| Formula | Symmetry | Method | Remark | Heat of formation [eV atom⁻¹] |
|---|---|---|---|---|
| In₂TeP | R-3m | SevenNet-0 (machine-learned potential) | - | -0.15 |
| PtZn | P6₃/mmc | PET-MAD-S 1.6 (machine-learned potential) | - | -0.40 |
| ZrNbGe2 | Immm | PBE | doubtful: it includes the strain energy of another functional's geometry | -0.41 |
| Pb₃ZrSn₂O₉ | P4mm | PBE | doubtful: it includes the strain energy of another functional's geometry | -1.60 |